Simulation summary

At the ωB97M-V/SMD//B3LYP-D4 level, the aqueous cleavage of the Si-Ge bond of SiF3-Ge(SiH3)3 (a cluster model of SiGe) by HF2⁻ (3 further explicit waters, etchant at 1 mol/L, associative path) (remark: this method missed its lab check) shows an electronic energy change from the separated reactants to the first intermediate (adduct) of -84.5 kJ mol⁻¹, a ΔE(TS2) relative to separated reactants, Si-F bond formation with H transfer of -71.4 kJ mol⁻¹, a ΔE_elec of INT2 (adduct) vs. separated reactants of -102.9 kJ mol⁻¹, a ΔEel of the Si–Ge bond-breaking transition state TS3 vs. separated reactants of -80.3 kJ mol⁻¹, a ΔEel of INT3 relative to the separated reactants, bond broken and new group on the center of -93.6 kJ mol⁻¹ and an electronic energy change from the separated reactants to the fourth transition state (transfer of hydrogen) of -83.1 kJ mol⁻¹.
According to ωB97M-V/SMD//B3LYP-D4, the aqueous cleavage of the Sc-O bond of ScF2(H2O)-OSc(OH)2(H2O) (a cluster model of Sc2O3) by F⁻ (3 further explicit waters, etchant at 1 mol/L, a path on which the metal first binds the new group) (remark: this method missed its lab check; includes the metal's uptake of water; the metal may hold too few waters; forms with a further bridge, which can be much lower, were left out) has an electronic energy of INT1 (scissile bond intact, new group other than water bound to the metal) relative to the isolated reactants of -185.2 kJ mol⁻¹, an electronic energy ΔE of the second TS (transfer of 2 H) measured from the separated reactants of -124.3 kJ mol⁻¹, an electronic energy ΔE of intermediate 2 measured from the isolated reactants, with the bond retained and a new non-aqua ligand on the metal of -154.6 kJ mol⁻¹ and a ΔEel of the Sc–O bond-breaking transition state TS3 vs. separated reactants of -138.8 kJ mol⁻¹.